First-principles data

| formula | symmetry | case | theory | remark | result |
|---|---|---|---|---|---|
| SnSrHf2O6 | Amm2 | - | r²SCAN | - | lattice constant a 8.196 Å; lattice constant b 5.804 Å; lattice constant c 5.892 Å; density 7.812 g/cm³; mean distance to the nearest neighbour 2.104 Å |
| Ba2TaSnO6 | P4/mmm, tetragonal | - | PBE | - | lattice constant a 4.189 Å; lattice constant c 8.559 Å; density 7.412 g/cm³; mean distance to the nearest neighbour 2.229 Å |
| ordered W0.5Mo0.5Te2 | C2/m, monoclinic | [001] axis strained uniaxially by -0.8% | rev-vdW-DF2 | - | lattice constant a 28.84 Å; lattice constant b 3.542 Å; lattice constant c 6.076 Å; density 8.648 g/cm³; mean distance to the nearest neighbour 2.728 Å; shortest distance from Mo to its first shell of neighbours 2.728 Å |
| Pd3Zn3Al2 | Pmm2, orthorhombic | 3 GPa | PBE | - | lattice constant a 4.221 Å; lattice constant b 5.621 Å; lattice constant c 4.864 Å; density 8.192 g/cm³; mean distance to the nearest neighbour 2.655 Å; shortest distance from Pd to its first shell of neighbours 2.650 Å |
| SnSi3CGe3 | Cm, monoclinic | (010) in-plane biaxial strain of +1.5% | PBEsol | - | lattice constant a 12.74 Å; lattice constant b 3.733 Å; lattice constant c 6.750 Å; density 4.543 g/cm³; mean distance to the nearest neighbour 2.209 Å; shortest distance from Si to its first shell of neighbours 1.922 Å |
| ordered CdS0.75Se0.25 | Amm2, orthorhombic | [010] axis strained uniaxially by +1.5% | PBE | - | lattice constant a 4.244 Å; lattice constant b 8.611 Å; lattice constant c 11.87 Å; density 4.785 g/cm³; mean distance to the nearest neighbour 2.587 Å; shortest distance from Cd to its first shell of neighbours 2.571 Å |
| S | P3221, trigonal | [1-100] axis strained uniaxially by -3% | PBE+D3(BJ) | doubtful | lattice constant a 4.200 Å |
| LiNiOS | R3m, rhombohedral | 16 GPa | PBEsol | - | lattice constant a 2.936 Å; lattice constant c 15.37 Å; density 4.937 g/cm³; mean distance to the nearest neighbour 1.990 Å; shortest distance from Ni to its first shell of neighbours 2.020 Å; longest distance from Ni to its first shell of neighbours 2.146 Å |